Simulation summary

- elemental silicon, substitutional Zn paired with an interstitial H atom, charge 0, C1 but nearly Cs symmetry, local vibrational mode: the highest of 2, mainly a stretch of Si-H: HSE06 at r2SCAN's lattice (remark: rough, as the stretch pulls hard on its neighbours) vibrational wavenumber in the harmonic approximation using a cell with 64 sites and a single k point 2241 1/cm